Simulation summary

1. NbTiB2 (P4/mmm, No. 123), in the TiNbC2 lattice: DFT (PBEsol) density of states within about 0.2 eV of the Fermi level 0.319 states/eV per atom, mean Fermi velocity 7.159 10⁵ m/s
2. MnCoB2 (P21/m): DFT (PBEsol) (remark: not the ground state; doubtful) density of states within about 0.2 eV of the Fermi level 1.004 states/eV per atom, largest spin moment on one atom 0.906 μB, spin polarisation near the Fermi level -31.17 %
3. NiPtCo6 (P-6m2, No. 187), uniaxially strained by +2% along [11-20]: r2SCAN meta-GGA density of states within about 0.2 eV of the Fermi level 0.546 states/eV per atom, spin polarisation near the Fermi level -52.35 %, largest spin moment on one atom 1.914 μB
4. Fe3Mn (P-6m2, No. 187): DFT (PBE) density of states within about 0.2 eV of the Fermi level 1.256 states/eV per atom, mean Fermi velocity 3.074 10⁵ m/s